triclinic C10H22MgN4O16P4 (#2), under 4 GPa pressure by DFT-LDA -> orientationally averaged effective hole mass (harmonic average) 3.122 m₀
tetragonal Au2KP (#122), biaxially strained by -0.75% in the (001) plane by r2SCAN meta-GGA -> orientationally averaged effective hole mass (harmonic average) 0.283 m₀, E_strained − E_unstrained 0.301 meV/atom, half-trace of the in-plane stress tensor (compression negative) -0.190 GPa
cubic MgCa2SO6 (#225) by DFT (PBEsol) (remark: doubtful) -> orientationally averaged effective hole mass (harmonic average) 1.071 m₀
Pb3STe2 (Immm), +1.5% biaxial strain in the (010) plane by mTASK -> orientationally averaged effective hole mass (harmonic average) 0.157 m₀
tetragonal Sr4Sb2S (#139) by r2SCAN+SOC -> orientationally averaged effective hole mass (harmonic average) 0.324 m₀
tetragonal Sc2CdO4 (#111) by DFT (PBEsol) -> orientationally averaged effective hole mass (harmonic average) 1.889 m₀, G_VRH 21.89 GPa, Hill-averaged Young's modulus 59.94 GPa, C11 98.87 GPa, C12 82.11 GPa
tetragonal ZnLiBN2 (#119) by r2SCAN meta-GGA -> orientationally averaged effective hole mass (harmonic average) 0.858 m₀, G_VRH 28.22 GPa, Hill-averaged Young's modulus 77.44 GPa, C11 137.3 GPa, C12 55.11 GPa
monoclinic C8H32B6CrO2 (#14), under 3 GPa pressure by HSE06 hybrid DFT (remark: not the ground state; doubtful: the run may have ended in a false, metastable or unconverged electronic or spin state) -> orientationally averaged effective hole mass (harmonic average) 8.778 m₀, maximum local spin moment 1.601 μ_B
Ba2VO3H (Immm) by r2SCAN meta-GGA (remark: doubtful) -> orientationally averaged effective hole mass (harmonic average) 5.546 m₀
monoclinic MnCdSe2 (#8), biaxially strained by -1.6% in the (001) plane by DFT-LDA (remark: doubtful) -> orientationally averaged effective hole mass (harmonic average) 0.370 m₀
Cu2NbVO6 (R3), -1.5% uniaxial strain along [0001] by r2SCAN meta-GGA (remark: doubtful) -> orientationally averaged effective hole mass (harmonic average) 3.278 m₀
monoclinic Mg2CaS3 (#15) by TASK -> orientationally averaged effective hole mass (harmonic average) 0.610 m₀
orthorhombic PbCsI3 (#63), fixed TlPbI3 cell by r2SCAN meta-GGA (remark: doubtful) -> orientationally averaged effective hole mass (harmonic average) 0.486 m₀
hexagonal YbTlS2 (#194) by r2SCAN meta-GGA (remark: 4f levels left out) -> orientationally averaged effective hole mass (harmonic average) 0.360 m₀, G_VRH 28.92 GPa, Hill-averaged Young's modulus 73.33 GPa, C11 94.99 GPa, C12 31.54 GPa
triclinic C8H12S4 (#2), under 1.5 GPa pressure by r2SCAN+D3(BJ) -> orientationally averaged effective hole mass (harmonic average) 2.122 m₀
tetragonal CdPb4S4Te (#87) by r2SCAN meta-GGA (remark: doubtful) -> orientationally averaged effective hole mass (harmonic average) 0.453 m₀
trigonal BeNa2GeAs2 (#156) by AK13 (remark: doubtful) -> orientationally averaged effective hole mass (harmonic average) 1.178 m₀
monoclinic PtSnSSe3 (#8) by r2SCAN+D3(BJ) -> orientationally averaged effective hole mass (harmonic average) 0.395 m₀, median of the optical transition energies 3.364 eV
orthorhombic Sc2O3 (#61), biaxially strained by +1.2% in the (100) plane by HSE06 hybrid DFT (remark: doubtful) -> orientationally averaged effective hole mass (harmonic average) 1.333 m₀
triclinic C4H5N3O2 (#1), under 6 GPa pressure by GLLB-SC -> orientationally averaged effective hole mass (harmonic average) 1.610 m₀
Sr2SiPtO6 (I4/m) by DFT (PBEsol) (remark: doubtful) -> orientationally averaged effective hole mass (harmonic average) 1.490 m₀
hexagonal ordered GaSe0.75S0.25 (#186), uniaxial [1-100] strain of +2.4% by r2SCAN+D3(BJ) -> orientationally averaged effective hole mass (harmonic average) 0.338 m₀, E_strained − E_unstrained 3.989 meV/atom, applied uniaxial stress (σ > 0 for tension) 2.317 GPa
tetragonal Pb3O4 (#135), uniaxial [110] strain of -2.4% by r2SCAN meta-GGA -> orientationally averaged effective hole mass (harmonic average) 1.079 m₀, E_strained − E_unstrained 2.645 meV/atom, applied uniaxial stress (σ > 0 for tension) -1.685 GPa
monoclinic Bi3AgO6 (#10) by DFT (PBEsol) -> orientationally averaged effective hole mass (harmonic average) 2.600 m₀